First-principles data

Crystal & Symmetry & Theory & (ρλ)_max (worst transport axis) [×10⁻¹⁶ Ω m²] \\
\hline
hexagonal Sr-In compound Sr₅In₆ & P6̄m2, no. 187 & r²SCAN & 35.9 \\
Pt12ZnGa3 & P4/mmm & r²SCAN & 12.7 \\
tetragonal Ca₂Cu₄GaSi₃ (calcium copper gallium silicide) & P4̄m2, no. 115 & r²SCAN & 13.7 \\
tetragonal Ti-Pd-Al compound Ti₄PdAl₅ & P4/mmm, no. 123 & r²SCAN & 25.7 \\
orthorhombic ZrZn₂Ge₂ (zirconium zinc germanide) & Cmcm, no. 63 & r²SCAN & 34.3 \\
WNi9Ga2 & P4/mmm & r²SCAN & 58.5 \\
tetragonal Ba-Sr-Ca-Ag compound Ba₂SrCaAg & P4/mmm, no. 123 & r²SCAN & 41.8 \\
tetragonal Sr-Rh-Au-In compound Sr₂RhAu₃In₄ & P4̄m2, no. 115 & r²SCAN & 46.3 \\
Ca2Pd3CuSn4 & P-4m2 & r²SCAN & 28.3 \\
monoclinic V-Zn compound VZn₁₃ & C2/m, no. 12 & r²SCAN & 29.3 \\
Ta5Ni4P4 & I4/m & r²SCAN & 26.9 \\
Ca2Y3Se6 & C2/m & r2SCAN+rVV10 & 45.0 \\
tetragonal Mg-Pt-Zn compound Mg₄PtZn₃ & P4/mmm, no. 123 & r²SCAN & 11.7 \\
tetragonal Sc-Ti-Al compound ScTiAl₆ & P4/mmm, no. 123 & r²SCAN & 15.8 \\
orthorhombic La-Mg-Sn-Bi compound LaMgSnBi & Pmmm, no. 47 & r2SCAN+rVV10 & 14.4 \\
tetragonal Cu-Ag-Au compound CuAg₂Au & P4/nmm, no. 129 & r²SCAN & 11.7 \\